Computed values

Calculations on Ba4SbI5 (C2/m) with DFT-HSE06 yield a formation energy per atom of -1.92 eV atom⁻¹.